Simulation summary

crystal  symmetry  case  method  result
LaScCS  R3m  -  PET-OMat-S (machine-learned potential)  minimum optical phonon frequency ω_min at the Γ point (imaginary modes negative) 122.5 cm⁻¹
BaSrLa4Mg2O10  I422, no. 97  -  r2SCAN  minimum optical phonon frequency ω_min at the Γ point (imaginary modes negative) 33.34 cm⁻¹; mean clamped-ion dielectric constant 4.160; zero-frequency electronic refractive index (directional average) 2.039; birefringence (ne − no) -0.095
SrGeN2  I-42d, no. 122  -  WC  minimum optical phonon frequency ω_min at the Γ point (imaginary modes negative) 134.5 cm⁻¹
La2SeF2Cl2  R-3m, no. 166  uniaxially strained by +2.4% along [1-100]  HSE06+D3(BJ)  minimum optical phonon frequency ω_min at the Γ point (imaginary modes negative) 58.11 cm⁻¹
magnesium mercury telluride MgHgTe2  P-4m2, no. 115  biaxially strained by +0.5% in the (001) plane  PBEsol  minimum optical phonon frequency ω_min at the Γ point (imaginary modes negative) 29.74 cm⁻¹
Co-Ni compound Co4Ni  Immm, no. 71  -  MEAM (force field)  minimum optical phonon frequency ω_min at the Γ point (imaginary modes negative) 126.4 cm⁻¹
3R-AgInO2  -  uniaxially strained by +1.2% along [1-100]  PBEsol  minimum optical phonon frequency ω_min at the Γ point (imaginary modes negative) 83.97 cm⁻¹
lithium yttrium rhodium oxide Li2YRhO4  P2/m, no. 10  using the Li2ScRhO4 cell parameters  SevenNet-l3i5 (machine-learned potential)  minimum optical phonon frequency ω_min at the Γ point (imaginary modes negative) 103.6 cm⁻¹
SrCaIr2Fe2Si4  C222  -  PET-OMat-S (machine-learned potential)  minimum optical phonon frequency ω_min at the Γ point (imaginary modes negative) 106.5 cm⁻¹
FeMg2  Cmcm  -  SevenNet-0 (machine-learned potential)  minimum optical phonon frequency ω_min at the Γ point (imaginary modes negative) -65.56 cm⁻¹
Ge2Se3  R-3m, no. 166  -  rVV10  minimum optical phonon frequency ω_min at the Γ point (imaginary modes negative) 33.58 cm⁻¹
Ni-Cu-Ga compound NiCuGa  Amm2, no. 38  -  SevenNet-l3i5 (machine-learned potential)  minimum optical phonon frequency ω_min at the Γ point (imaginary modes negative) 59.54 cm⁻¹